First-principles data

crystal & space group & system & method & calculated band gap [eV] \\
\hline
Al2Ag5 & #139 & at p = 2.5 GPa & hybrid DFT (HSE06) & 0.00 \\